* Ni<sub>2</sub>ScSi<sub>2</sub> in I4/mmm, temperature: 1600: PET-MAD corrected by r²SCAN, by classical dynamics mean linear thermal expansion coefficient from 300 to 1600 K by molecular dynamics with a DFT-corrected potential 13.0 ppm/K